DFT results

Q: What does rVV10 give for TiSe2Cl2 [P-1]?
A: The volume per atom is 23.7 Å^3/atom.

Q: What does TPSS give for GaBN2 [P-4m2]?
A: The volume per atom is 8.5 Å^3/atom.

Task: estimate the DFT (LDA) result for CuPS3 [P42/mnm] (P = 6 GPa).
Answer: volume per atom 16.9 Å^3/atom

Task: estimate the DFT-r2SCAN result for Y2Ag3AuIn2 [P-4m2].
Answer: volume per atom 21.0 Å^3/atom